First-principles data

r2SCAN gives 15R-SiC (+0.8% uniaxial strain parallel to [11̄00]) a mean transverse strain ε_trans of -0.104 %.
HSE06+D3 gives Hf2Pt2S3Se5 in P3m1 (-1% uniaxial strain along [1-100]) a mean transverse strain ε_trans of 0.274 %.
r2SCAN predicts that rhombohedral Ba₂IrNiZn₆ in R3̄m, No. 166 (+2% uniaxial strain parallel to [11̄00]) has a mean transverse strain ε_trans of -0.705 %.
r2SCAN gives trigonal HfCo₂NiSi₅ in P3m1, No. 156 (+1.6% uniaxial strain parallel to [0001]) a mean transverse strain ε_trans of -0.494 %.
PBEsol gives O3-type NaCoO₂ (+0.5% uniaxial strain parallel to [11̄00]) a mean transverse strain ε_trans of -0.120 %.
r²SCAN+D3(BJ) predicts that trigonal NbMoSe₄ in P3̄m1, No. 164 (-0.75% uniaxial strain parallel to [112̄0]) has a mean transverse strain ε_trans of 0.149 %.
r2SCAN gives hexagonal Zn₄InAlO₇ in P6₃/mmc, No. 194 (-1.6% uniaxial strain parallel to [11̄00]) a mean transverse strain ε_trans of 0.542 %.
r2SCAN predicts that hexagonal Y₂SnC in P6₃/mmc, No. 194 (-2.4% uniaxial strain parallel to [112̄0]) has a mean transverse strain ε_trans of 0.512 %.
HSE06 predicts that tetragonal ordered SnS₀.₂Se₀.₆Te₀.₂ in I4mm, No. 107 (-2% uniaxial strain parallel to [001]) has a mean transverse strain ε_trans of 0.118 %.
r2SCAN gives trigonal Ag₈Li in P3̄m1, No. 164 (-0.75% uniaxial strain parallel to [0001]) a mean transverse strain ε_trans of 0.195 %.
PBEsol predicts that CoPtPdNi5 in P4/mmm (+0.5% uniaxial strain along [110]) has a mean transverse strain ε_trans of -0.171 %.
PBEsol predicts that hexagonal Gd₆CoTe₂ in P6̄2m, No. 189 (-3% uniaxial strain parallel to [0001]) has a mean transverse strain ε_trans of 0.792 %.
HSE06+D3 predicts that tellurobismuthite (Bi₂Te₃) (+2.4% uniaxial strain parallel to [0001]) has a mean transverse strain ε_trans of -0.395 %.
HSE06+D3 predicts that trigonal WMo₂Se₄Te₂ in P3m1, No. 156 (+1.2% uniaxial strain parallel to [112̄0]) has a mean transverse strain ε_trans of -0.216 %.
r2SCAN gives La2Y3LuO9 in P3m1 (-3.6% uniaxial strain along [0001]) a mean transverse strain ε_trans of 0.980 %.
r2SCAN predicts that tetragonal Ti₄VGe₃ in I4/mcm, No. 140 (-1.2% uniaxial strain parallel to [110]) has a mean transverse strain ε_trans of 0.259 %.
r2SCAN predicts that PdAu2In in P3m1 (-2.25% uniaxial strain along [11-20]) has a mean transverse strain ε_trans of 1.166 %.
r2SCAN predicts that ThCr2Si2-type BaRh2As2 in I4/mmm (+1% uniaxial strain along [001]) has a mean transverse strain ε_trans of -0.277 %.
HSE06+D3 gives rhombohedral Sb₂Se₂Te in R3̄m, No. 166 (-2% uniaxial strain parallel to [112̄0]) a mean transverse strain ε_trans of 0.678 %.
r2SCAN gives Zr8In4Cd3Ga in I4/mmm (-1.5% uniaxial strain along [001]) a mean transverse strain ε_trans of 0.575 %.
r2SCAN predicts that tetragonal ordered SrAu₅Al₀.₅Ga₀.₅ in P4̄m2, No. 115 (-3% uniaxial strain parallel to [001]) has a mean transverse strain ε_trans of 1.058 %.
PBEsol predicts that hexagonal NbCo₂ in P6₃/mmc, No. 194 (-0.5% uniaxial strain parallel to [0001]) has a mean transverse strain ε_trans of 0.150 %.
HSE06 gives trigonal ordered Cs₀.₅K₀.₅Te₀.₅Se₀.₅ in P3m1, No. 156 (+2.4% uniaxial strain parallel to [112̄0]) a mean transverse strain ε_trans of -0.705 %.
r2SCAN gives tetragonal V₅Ru₂Fe in I4/mmm, No. 139 (-2% uniaxial strain parallel to [001]) a mean transverse strain ε_trans of 0.540 %.
PBEsol predicts that tetragonal ordered Zr₀.₅Ti₀.₅O₂ in P4̄2₁m, No. 113 (-1% uniaxial strain parallel to [001]) has a mean transverse strain ε_trans of 0.344 %.
HSE06 predicts that rhombohedral KRhSe₂ in R3̄m, No. 166 (+1% uniaxial strain parallel to [0001]) has a mean transverse strain ε_trans of -0.190 %.
HSE06 gives ilmenite-type MgGeO₃ in R3̄, No. 148 (-1% uniaxial strain parallel to [0001]) a mean transverse strain ε_trans of 0.167 %.
r2SCAN predicts that trigonal AuCu₃Sn₄ in P3̄m1, No. 164 (-0.5% uniaxial strain parallel to [112̄0]) has a mean transverse strain ε_trans of 0.195 %.
r2SCAN predicts that hexagonal Mg₄Pt₂GaSn in P6̄m2, No. 187 (+1% uniaxial strain parallel to [11̄00]) has a mean transverse strain ε_trans of -0.338 %.
r2SCAN gives tetragonal Ca₂Ir₃As₄ in P4mm, No. 99 (-1.5% uniaxial strain parallel to [001]) a mean transverse strain ε_trans of 0.401 %.
r2SCAN gives hexagonal Mg₂NiAl in P6₃/mmc, No. 194 (+1.5% uniaxial strain parallel to [11̄00]) a mean transverse strain ε_trans of -0.506 %.
r2SCAN gives Ta5W4Mo in P4/mmm (+3% uniaxial strain along [110]) a mean transverse strain ε_trans of -1.018 %.